Calculations on N_{O} (site 2 of 2) in MgSeO (R3) (substitution level 1/8) with MACE-MPA-0 (machine-learned potential) yield a substitutional energy of 3.3 eV.